Calculated properties

compound; space group; case; method; remark; result
amorphous GaZnO_x (Ga/Zn = 1/1); -; "O atom (bonded to 2 Ga and 1 Zn; 3.74 Å from the defect) at an O vacancy holding one H (charge +1; as H on metal; the missing O was bonded to 2 Ga and 1 Zn; nearest metals Ga at 1.8 Å, Zn at 2.0 Å, Ga at 2.8 Å, Ga at 3.5 Å and Ga at 3.6 Å)"; LAK on r²SCAN geometries; "such values missed their lab check; a learned potential made the glass"; ¹⁷O quadrupole coupling constant (C_Q) 5.25 MHz
diamond cubic Si; -; defect pair of the vanadium interstitial and a substitutional Au impurity, charge +2, spin 1, about C2v symmetry, nucleus: Si with 3 Si at 2.35 to 2.39 Å, 1 V at 2.45 Å and 1 Au at 2.48 Å, 2.45 Å from the atom with the most spin, mean of 2 alike; r²SCAN on HSE06 geometries; the isotropic part lacks core polarization; "²⁹Si Fermi contact term 40.7 MHz; silicon-29 dipolar hyperfine coupling constant (A∥ − A_iso)/2 6.68 MHz"
HfC; Fm-3m, No. 225; W replacing Hf (W_Hf); optB86b-vdW on r²SCAN geometries; not checked against measurements; solution energy of W relative to bulk W and bulk Hf 1.85 eV
reaction Ru(C6H6)(tmm)* + O* → Ru(CH2C(CH)CH2)(C6H6)* + OH* on Ru(0001) precovered with 10.1 O per nm²; -; 1.59 nm² cell, tmm: trimethylenemethane; RPBE//rev-vdW-DF2; -; activation energy Ea (reference: reactants adsorbed separately) 1.34 eV
hydroxylated m-HfO2(-111) with 2.3 terminal and 2.3 bridging OH groups per nm²; -; band of the O-H stretch of OH bonded to Hf (one mode per cell) at the reacting site before the step O-H* + GaEt3 → O-GaEt2* + C2H6, slab model with a cell area of 1.3 nm²; r²SCAN+rVV10; not checked against measurements; integrated IR absorption intensity per cell, polarised along the surface normal 13 km/mol
AlN; P63mc, No. 186; ordered alloy with B on 1 of 8 Al sites, B4 parent lattice, cell formula Al7BN8, cell symmetry P3m1, total charge 0, tensile axis [0001], uniaxial stress conditions; DFT-r2SCAN; the structure may change to another form before the highest stress; "true stress at 14.4% elongation 28.6 GPa; true stress at 14.7% elongation 29.1 GPa; true stress at 15.3% elongation 30.2 GPa; true stress at 16.6% elongation 32.1 GPa; true stress at 17.8% elongation 33.2 GPa; true stress at 18.4% elongation 33.5 GPa"
the aqueous oxidation of the In-As bond of In(OH)2(H2O)-AsH2 (a cluster model of InAs) by H2O2; -; 3 further explicit waters, etchant at 1 mol/L, multistep oxidation; ωB97M-V/SMD//B3LYP-D4; "this method missed its lab check; probably too high, as this functional overestimates saddles with a long O-O bond; the metal has fewer neighbors than in many solids, so may react far more easily than its film; the metal may hold too few waters; ωB97M-V's barriers on metals are below measured ones"; base-10 logarithm of the per-bond Eyring rate in s⁻¹ at 25 °C and an etchant concentration of 1 mol L⁻¹ -7.6
unsupported ultrathin film of rutile-phase GeO2 (P42/mnm) consisting of 6 cation planes parallel to (100); -; 2 by 2 cell, each surface having taken up 5 H2O for every 51 Å²; r²SCAN+rVV10; "not checked against measurements; some molecules are loosely bound and turn easily; sensitive to the arrangement of H"; "size of the vacuum-level shift from one face to the other 0.01 eV; ionisation energy change ΔIE from the bare film (bulk band-edge reference, two-face average) -2.08 eV"
non-crystalline Al2O3 carrying 7.2 OH per nm² of surface; -; "Cl atom (in Cl3Ti; bonded to Ti; one of 3 alike) of the adsorbed product of the step O-H* + TiCl4 → O-TiCl3* + HCl, coverage = 0.90/nm2"; r²SCAN on r²SCAN+rVV10 geometries; "one small patch, and a learned potential made the glass; the surface is metastable, as it has a lower form; the product may have lower forms"; "initial-state Bader charge of Cl (no core hole) -0.59 e; Bader charge on core-ionised Cl, counting the hole's positive charge 0.09 e; screening electrons gained by the adsorbate with the core hole (Bader count, which overstates charge transfer) 0.14; spread of initial-state Cl 2p3/2 binding-energy shifts over like sites (maximum minus minimum) 0.15 eV"
amorphous InGaO_x (In/Ga = 1/5); -; "O atom (bonded to 3 Ga; 2.99 Å from the defect) at interstitial H (charge +1; as a hydroxyl; nearest metals Ga at 2.3 Å, Ga at 2.5 Å, In at 2.5 Å, Ga at 2.6 Å and Ga at 3.0 Å)"; DFT-r2SCAN; "such values missed their lab check; a learned potential made the glass"; "¹⁷O quadrupole coupling constant (C_Q) 5.55 MHz; EFG asymmetry parameter η 0.38"
the transition state of the gas-phase protolysis BBr(OH)2 + H2O → B(OH)3 + HBr; -; singlet path; ωB97X-D3(BJ); -; "H-Br distance (forming bond) 1.95 angstrom; forming-bond H-Br Mayer BO 0.32"
gaseous AlMe(SiMe3); -; name: methyl(trimethylsilyl)aluminium; binary-encounter-Bethe (BEB) theory on G0W0 levels//ωB97X-D3(BJ); not checked against measurements; E(σ_max) for electron-impact ionization 62 eV
Ge(100)-2×1 with the dangling bond of every dimer atom saturated by one H; -; etch step (*Ge)2(*GeH)Ge(OCH3) + HCl(g) → (*Ge)2GeCl(OCH3) + *GeH2 (HCl breaking the Ge-Ge dimer bond), lateral cell size: 1.28 nm²; rev-vdW-DF2//r²SCAN+rVV10; "r2SCAN+rVV10 missed its lab check on barriers; a proton is already shared or passed in the adsorbed state"; Ea (from the adsorbed state) 1.41 eV
atomic hydrogen on the silicon-terminated (112) face of tetragonal WSi2 precovered with chlorine at 9.6 atoms/nm²; -; periodic surface cell of 1.24 square nanometres; rev-vdW-DF2; "the surface itself rearranges; the layer rearranges into a lower form than its reference; the search may have missed a lower arrangement of the layer; may include a further rebuilding of the surface"; shortest H–Si bond length between adsorbate and surface 1.56 angstrom
α-quartz SiO2(10-10) surface with vicinal silanols at 7.6 per square nanometre; -; "surface O atom (bonded to Si, and to W of the adsorbate; 0.1 Å above the adsorbate-free surface's top heavy atom) beside the adsorbed product of the step O-H* + WF6 → O-WF5* + HF, coverage = 0.76/nm2"; r²SCAN+rVV10; the product may have lower forms; "bond distance R(O–Si) 1.65 angstrom; distance from surface O to the bonded W atom of the adsorbate 1.84 angstrom"
NH-terminated TiN(111) (1 ML of NH on the sites of the next N layer); -; N atom (bonded to 2 H, and to Ti of the surface) of intact adsorbed NH2, coverage = 1.08/nm2; PBEsol ΔSCF on r²SCAN+rVV10 geometries; "not checked against measurements; an idealized termination; at best metastable, as a reacted form is lower; a bond of the surface opens; the hole is probably overscreened in this small cell"; N 1s BE shift from N with 3 bonded H neighbors in NH3 vapor (WF of the adsorbate-free surface added) -4.22 eV
AlAs (F-43m) with Sn on 6.25% of the Al sites (1.4×10²¹ cm⁻³); -; periodic array of neutral dopants, at the undoped r2SCAN lattice, no spin-orbit coupling; LAK on r²SCAN geometries; "not checked against measurements; its carriers are neither clearly free nor bound"; "host-core-aligned shift of the valence band maximum (VBM) with doping -0.051 eV; spectral weight PKm(k) of the valence band edge state 98 %; VBM weight on Sn 2.4 %; energy of the minority-spin valence band edge relative to the majority-spin edge 0.011 eV; change in CBM energy due to doping, with the host atom cores as reference -0.079 eV; remaining spectral weight at the bottom of the conduction band 99 %"
clean anatase-TiO2(101) slab; -; Xe atom (bonded to 2 F) of intact adsorbed XeF2, coverage = 0.86/nm2; PBEsol ΔSCF on r²SCAN+rVV10 geometries; "its lab check passed, but had no case like this; at best metastable, as a reacted form is lower; less sure, as electrons probably drifted into a level that the hole pulls down"; Xe 3d5/2 binding energy (referenced to the vacuum level of the adsorbate-free surface, calibrated to one measured line) 678.04 eV
amorphous In-Ga-Zn-O (In:Ga:Zn = 1:4:1); -; O atom (bonded to 1 Ga and 2 Zn at 1.78 to 2.02 Å), quenched sample no. 5, free of defects; r²SCAN with semicore states; "such values missed their lab check; a learned potential made the glass"; ¹⁷O quadrupole coupling constant (C_Q) 5.24 MHz
homogeneous gas-phase addition reaction Ta((CH3)3CN)(N(CH3)2)3 + SiH2Cl2 → Ta(SiH2ClNC(CH3)3)(N(CH3)2)3Cl; -; -; r²SCAN-D4//ωB97X-D3(BJ); not checked against measurements; molar reaction enthalpy ΔrH at T = 298 K -108.2 kJ mol⁻¹
atomic N adsorbed on Rh(111) precovered with 1.3 hfac per nm²; -; 1.57 nm² cell, hfac: hexafluoroacetylacetonate; rev-vdW-DF2; -; "adsorbate net charge from Bader charge analysis -0.67 e; change in surface work function after adsorption 0.02 eV; highest harmonic wavenumber of the adsorbate 525 cm⁻¹"
amorphous Al2O3 with an amorphous ZrO2 overlayer; -; "O atom (bonded to 3 Zr at 2.12 to 2.25 Å; 2.8 Å from the defect's centre; 4.2 Å into the amorphous ZrO2 from the interface) at an O vacancy (charge 0; 5.5 Å into the amorphous ZrO2 from the interface) in a stack"; HSE06 ΔSCF; "atoms' shifts narrowly missed their lab check; one small model of the interface"; O 1s BE shift vs. the same atom without the defect -0.34 eV
NiSi; Pnma, No. 62; free-standing 1.11 nm thick (001) film, 16 atomic layers, Si termination top and bottom, bulk-truncated d12(Si–Ni) = 0.59 Å, ordered F adatoms (5.9 nm⁻²) on the top face only, 300 K, I ∥ [010], site-projected within atomic spheres; DFT-r2SCAN; -; "ballistic conductance projected onto layer 12 from the top (Si), normalised to the total 2.2 %; ballistic conductance projected onto layer 13 from the top (Si), normalised to the total 2.4 %; ballistic conductance projected onto layer 14 from the top (Ni), normalised to the total 9.6 %; ballistic conductance projected onto layer 15 from the top (Ni), normalised to the total 12.6 %; ballistic conductance projected onto layer 16 from the top (Si), normalised to the total 4.9 %"
cubic Y2O3; Ia-3, No. 206; Si–Al defect pair (Si_Y–Al_Y), charge 0, spin 1/2, on the Y site with 6 O at a mean 2.28 Å and the Y site with 6 O at a mean 2.28 Å, about C1 symmetry, nucleus: O with 1 Si at 1.66 Å and 3 Y at 2.47 to 2.79 Å, 2.72 Å from the atom with the most spin; DFT-HSE06; this charge is never the stable one; "¹⁷O isotropic hyperfine coupling constant -35.4 MHz; axial component of the ¹⁷O hyperfine tensor, (A∥ − A_iso)/2 -1.95 MHz; nuclear quadrupole coupling constant of ¹⁷O -4.00 MHz; EFG asymmetry parameter η 0.18; Voronoi atomic spin population ρ 0.051 electrons; site-projected net spin of s character (PAW sphere) 0.004 electrons"
near-interfacial V_O defect with one H atom added, a-HfO2 on a-SiO2; -; in the amorphous SiO2, 1.5 Å away from interface 1; DFT-HSE06; one site in one model; "total spin moment in charge state +1 0.00 μB; nearest-neighbour distance of the H atom (H–Si), q = +1 1.495 angstrom; intrinsic atomic orbital charge, H atom, q = +1 -0.18 e"
vitreous Hf2Si2O5N2; -; reaction Si-O + NH3 → Si-NH2 + H-O of one molecule with one Si-O bond, reacting bond Si–O, d = 1.59 Å, one site picked for a low TS, attacked Si: 3 O, 1 N neighbours, leaving O: 1 Si, 1 Hf neighbours at 132° to the bond; rev-vdW-DF2 on r²SCAN+rVV10 geometries; "not checked against measurements; a learned potential made the glass; other bonds change too; the search is unsure in glasses with a metal"; relative energy ΔE of the reactant complex (free gas + empty glass = 0) -1.25 eV
pre-reactive complex in the gas-phase reaction of RhCl(CO)2 with CH3C(O)OH forming Rh(CH3C(O)O)(CO)2 and HCl; -; S = 0; ωB97X-D3(BJ); -; "ΔS(298 K, 1 bar) relative to separated reactants -179.3 J/(mol K); q_Hirshfeld (first reactant fragment) -0.09 e"
wurtzite ZnO; P63mc, No. 186; Rh replacing Zn (Rh_Zn), charge +1, spin 1, about C3v symmetry, nucleus: Zn with 4 O at 1.96 to 1.97 Å, 3.34 Å from the atom with the most spin, mean of 6 alike; DD-PBE0 on HSE06 geometries; the isotropic part lacks core polarization; "a_iso(⁶⁷Zn) 1.05 MHz; Zn-67 anisotropic HFCC A_dip (A∥ = A_iso + 2A_dip) -0.41 MHz"
the gas-phase ligand exchange SiH2ClCH3 + BH3 → SiH3Cl + BH2CH3; -; -; ωB97X-D3(BJ); -; "new Si–H bond length in the first product 1.48 angstrom; Mayer bond order of the first product's new silicon–hydrogen bond 0.95; q_Si (Hirshfeld, product 1) 0.34 e; B-C bond length in the second product (bond formed by the reaction) 1.56 angstrom; MBO(B–C) for the new bond in the second product 1.16; Hirshfeld atomic charge of B in the second reaction product 0.18 e"
β-Si3N4(0001) with 6.0 OH and 6.0 NH per nm², after adsorbing 5.3 HF per nm²; -; 1.50 nm² cell; r²SCAN+rVV10; "a rebuilt layer, which a real surface needn't reach; from a provisional projection; the starting surface has a lower form"; "average F–Si ICOHP of added F bonded to 1 Si -8.69 eV; ICOBI bond index of the F–Si bonds, averaged over added F with Si coordination number 1 0.64"
diffusion of the pair of substitutional S and a vacancy on Si sites along the (211) twin boundary in C11b MoSi2; -; -; DFT-PBEsol; not checked against measurements; defect formation energy at the boundary minus that of the same defect in bulk MoSi2 -1.16 eV
cation-codoped polar orthorhombic ZrO2 containing Zn (3.12% of cation sites) and W (3.12% of cation sites); -; zero pressure, single Zr30ZnWO64 SQS realization, uniform (no nucleation or domain walls) switching through the tetragonal phase; DFT-PBEsol; not checked against measurements; "polarization reversal barrier 34.9 meV per formula unit; energy of the polarization-reversed state with respect to the starting state, for a fixed dopant arrangement -0.9 meV per formula unit; Ps = ΔP/2 along the c axis 53.4 μC cm⁻²"